r2SCAN+rVV10 gives rhombohedral TiS2 (#166) a 1L electron affinity of 5.79 eV, a layer thickness z_max − z_min from atomic coordinates of 2.81 Å, a layer strain upon isolation from the bulk of 0.0 %, a repeat distance per layer in the bulk of 6.30 Å and a closest atomic contact between neighboring layers of 3.49 Å.

r2SCAN+rVV10 predicts that monoclinic C8H4O4Sn (#5) has a 1L electron affinity of 2.48 eV, a layer thickness z_max − z_min from atomic coordinates of 10.79 Å, a repeat distance per layer in the bulk of 11.13 Å and a closest atomic contact between neighboring layers of 2.40 Å.

r2SCAN+rVV10 predicts that BiSe2 (C2/m) has a 1L electron affinity of 3.57 eV, a layer thickness z_max − z_min from atomic coordinates of 2.84 Å, a repeat distance per layer in the bulk of 5.41 Å and a closest atomic contact between neighboring layers of 3.34 Å.

r2SCAN+rVV10 predicts that monoclinic TaTlOBr4 (#5) has a 1L electron affinity of 5.03 eV, a layer thickness z_max − z_min from atomic coordinates of 3.62 Å, a repeat distance per layer in the bulk of 6.27 Å and a closest atomic contact between neighboring layers of 3.73 Å.

r2SCAN+rVV10 predicts that tetragonal PbAtF (#129) has a 1L electron affinity of 4.13 eV, a layer thickness z_max − z_min from atomic coordinates of 6.29 Å, a layer strain upon isolation from the bulk of -0.5 %, a repeat distance per layer in the bulk of 9.31 Å and a closest atomic contact between neighboring layers of 4.31 Å.

r2SCAN+rVV10 gives monoclinic NaGaN4H8 (#14) a 1L electron affinity of 1.27 eV, a layer thickness z_max − z_min from atomic coordinates of 6.94 Å, a repeat distance per layer in the bulk of 6.52 Å and a closest atomic contact between neighboring layers of 2.09 Å.

r2SCAN+rVV10 predicts that orthorhombic AlPoCl (#58) has a 1L electron affinity of 3.35 eV, a layer thickness z_max − z_min from atomic coordinates of 5.34 Å, a repeat distance per layer in the bulk of 7.35 Å and a closest atomic contact between neighboring layers of 3.55 Å.

r2SCAN+rVV10 gives C7H4N3OTl (P-1) a 1L electron affinity of 2.65 eV, a layer thickness z_max − z_min from atomic coordinates of 11.93 Å, a repeat distance per layer in the bulk of 10.97 Å and a closest atomic contact between neighboring layers of 2.33 Å.

r2SCAN+rVV10 gives InSiS3 (P-31m) a 1L electron affinity of 4.23 eV, a layer thickness z_max − z_min from atomic coordinates of 3.36 Å, a layer strain upon isolation from the bulk of 0.0 %, a repeat distance per layer in the bulk of 6.55 Å and a closest atomic contact between neighboring layers of 3.79 Å.

r2SCAN+U+rVV10 predicts that Tl2CoBr2F2 (C2/m) has a 1L electron affinity of 2.90 eV, a monolayer total magnetic moment of 3 μB per formula unit, a layer thickness z_max − z_min from atomic coordinates of 3.73 Å, a repeat distance per layer in the bulk of 6.60 Å and a closest atomic contact between neighboring layers of 3.60 Å.

r2SCAN+rVV10 predicts that trigonal Sn2As2Te5 (#164) has a 1L electron affinity of 4.32 eV, a layer thickness z_max − z_min from atomic coordinates of 14.35 Å, a layer strain upon isolation from the bulk of -0.7 %, a repeat distance per layer in the bulk of 17.03 Å and a closest atomic contact between neighboring layers of 3.69 Å.

r2SCAN+rVV10 gives rhombohedral La2GeI2 (#166) a 1L electron affinity of 4.45 eV, a layer thickness z_max − z_min from atomic coordinates of 7.49 Å, a layer strain upon isolation from the bulk of 0.0 %, a repeat distance per layer in the bulk of 10.83 Å and a closest atomic contact between neighboring layers of 4.23 Å.

r2SCAN+rVV10 gives rhombohedral TaHSe2 (#160) a 1L electron affinity of 3.67 eV, a layer thickness z_max − z_min from atomic coordinates of 3.49 Å, a layer strain upon isolation from the bulk of 0.0 %, a repeat distance per layer in the bulk of 6.70 Å and a closest atomic contact between neighboring layers of 3.77 Å.

r2SCAN+rVV10 predicts that TlReO2F4 (P-421m) has a 1L electron affinity of 5.61 eV, a layer thickness z_max − z_min from atomic coordinates of 8.49 Å, a layer strain upon isolation from the bulk of 1.9 %, a repeat distance per layer in the bulk of 10.13 Å and a closest atomic contact between neighboring layers of 2.94 Å.

r2SCAN+rVV10 gives orthorhombic InOAt (#59) a 1L electron affinity of 4.23 eV, a layer thickness z_max − z_min from atomic coordinates of 6.40 Å, a layer strain upon isolation from the bulk of 0.0 %, a repeat distance per layer in the bulk of 9.60 Å and a closest atomic contact between neighboring layers of 4.25 Å.

r2SCAN+rVV10 gives monoclinic C5H2N2O6U (#15) a 1L electron affinity of 5.07 eV, a layer thickness z_max − z_min from atomic coordinates of 3.52 Å, a repeat distance per layer in the bulk of 4.15 Å and a closest atomic contact between neighboring layers of 2.72 Å.

r2SCAN+rVV10 predicts that monoclinic SbAsSe3 (#11) has a 1L electron affinity of 4.38 eV, a layer thickness z_max − z_min from atomic coordinates of 4.51 Å, a repeat distance per layer in the bulk of 6.01 Å and a closest atomic contact between neighboring layers of 3.58 Å.

r2SCAN+rVV10 gives monoclinic HfS2I2 (#12) a 1L electron affinity of 4.28 eV, a layer thickness z_max − z_min from atomic coordinates of 3.98 Å, a layer strain upon isolation from the bulk of 0.0 %, a repeat distance per layer in the bulk of 6.99 Å and a closest atomic contact between neighboring layers of 4.06 Å.

r2SCAN+rVV10 gives C12H8N4Nd2O14 (C2/c) (remark: 4f levels left out) a 1L electron affinity of 2.75 eV, a layer thickness z_max − z_min from atomic coordinates of 10.93 Å, a repeat distance per layer in the bulk of 10.28 Å and a closest atomic contact between neighboring layers of 1.70 Å.

r2SCAN+rVV10 predicts that orthorhombic AuSbO4 (#65) has a 1L electron affinity of 6.48 eV, a layer thickness z_max − z_min from atomic coordinates of 2.56 Å, a repeat distance per layer in the bulk of 4.10 Å and a closest atomic contact between neighboring layers of 2.82 Å.

r2SCAN+rVV10 gives MoTe4Br (P-1) a 1L electron affinity of 4.05 eV, a layer thickness z_max − z_min from atomic coordinates of 4.58 Å, a repeat distance per layer in the bulk of 6.60 Å and a closest atomic contact between neighboring layers of 3.67 Å.

r2SCAN+rVV10 gives AsSeBr (P21/m) a 1L electron affinity of 4.62 eV, a layer thickness z_max − z_min from atomic coordinates of 3.66 Å, a repeat distance per layer in the bulk of 6.36 Å and a closest atomic contact between neighboring layers of 3.71 Å.

r2SCAN+rVV10 predicts that hexagonal SnSe2 (#186) has a 1L electron affinity of 5.23 eV, a layer thickness z_max − z_min from atomic coordinates of 3.15 Å, a layer strain upon isolation from the bulk of -0.2 %, a repeat distance per layer in the bulk of 6.23 Å and a closest atomic contact between neighboring layers of 3.79 Å.

r2SCAN+rVV10 predicts that PbTe (I4/mmm) has a 1L electron affinity of 3.15 eV, a layer thickness z_max − z_min from atomic coordinates of 3.26 Å, a layer strain upon isolation from the bulk of -0.3 %, a repeat distance per layer in the bulk of 6.83 Å and a closest atomic contact between neighboring layers of 3.83 Å.